Calculated properties

MACE-MPA-0 (machine-learned potential) predicts that cubic NbNiSn [F$\bar{4}$3m, No. 216] has a shear modulus (Hill average) of 78.09 GPa, a Young's modulus (Hill average) of 202.8 GPa, an elastic constant C11 of 270.0 GPa, an elastic constant C12 of 116.5 GPa, an elastic constant C44 of 78.99 GPa and a Poisson's ratio (Hill average) of 0.298.

PBEsol predicts that α-CaF$_2$ has a shear modulus (Hill average) of 42.12 GPa, a Young's modulus (Hill average) of 108.9 GPa, an elastic constant C11 of 166.5 GPa, an elastic constant C12 of 48.23 GPa, an elastic constant C44 of 33.47 GPa and a Poisson's ratio (Hill average) of 0.293. Experimentally, it has a shear modulus of 42.5 GPa (fluorite), a Young's modulus of 96 GPa, a C11 of 164 GPa (fluorite, single crystal), a C12 of 43.98 GPa (single crystal, 298 K), a C44 of 33.8 GPa (cubic, single crystal, 298 K) and a Poisson's ratio of 0.28 (polycrystal, hot forged).

PET-OMAD-S (machine-learned potential) gives rhombohedral TaZr$_3$Mo$_3$Al [R3, No. 146] a shear modulus (Hill average) of 61.10 GPa, a Young's modulus (Hill average) of 161.2 GPa, an elastic constant C11 of 226.5 GPa, an elastic constant C12 of 108.2 GPa, an elastic constant C13 of 111.5 GPa and an elastic constant C33 of 221.4 GPa.

MACE-MPA-0 (machine-learned potential) gives rhombohedral Ni$_2$Ag$_3$ [R$\bar{3}$m, No. 166] a shear modulus (Hill average) of 40.27 GPa, a Young's modulus (Hill average) of 107.7 GPa, an elastic constant C11 of 187.1 GPa, an elastic constant C12 of 89.12 GPa, an elastic constant C13 of 65.14 GPa and an elastic constant C33 of 181.8 GPa.